Simulation summary

cubic BN (F-43m) with Si on 3.12% of the N sites (2.7×10²¹ cm⁻³), periodic array of neutral dopants, at the undoped r2SCAN lattice, site symmetry 3m, no spin-orbit coupling by TASK on r2SCAN geometries (remark: not checked against measurements; another form is close in energy, and other methods may prefer it) -> computed mean energy of the second-lowest minority-spin Si p level in the gap (above the valence band edge) 3.03 eV, computed bottom of the second-lowest minority-spin Si p level in the gap (above the valence band edge) 2.74 eV, computed top of the second-lowest minority-spin Si p level in the gap (above the valence band edge) 3.27 eV, filling of the second-lowest minority-spin Si p level in the gap 0.0 %, share on Si of the second-lowest minority-spin Si p level in the gap 27 %